Computed values

ScAg2GaS4 (space group I-4) by PBEsol -> volume per atom 22 Å³/atom